Computed values

Crystal	Symmetry	System	Method	Remark	Typical nearest-neighbour Re–Re separation [Å]	Typical separation of Re from its nearest Al neighbour [Å]	Typical nearest-neighbour Al–Al separation [Å]
Al<sub>6</sub>Re	Cmcm	randomly distributed Re vacancies, 43% of Re sites, equivalent to 6.1 per 100 total lattice sites	GGA-PBEsol	the perfect host distorts too	4.50	2.52	2.69